First-principles data

HSE06 + transition-state theory with r2SCAN prefactors run on interstitial O in amorphous InGaZnO4, mean over sites (remark: a learned potential made the glass; not checked against measurements; it may sooner change its charge at some sites; a lower hop is often missed) finished: log10 k_hop for the excess oxide ion by its lowest-barrier hop, k in s⁻¹, q = -2, 100 °C = 0.6, log10 k_hop for the excess oxide ion by its lowest-barrier hop, k in s⁻¹, q = -2, 250 °C = 4.2, log10 k_hop for the excess oxide ion by its lowest-barrier hop, k in s⁻¹, q = -2, 400 °C = 6.2